First-principles data

Within r2SCAN, Sr2N2Cl in C2/c is found to have an average distance between Sr and its 5 nearest neighbours of 2.628 Å.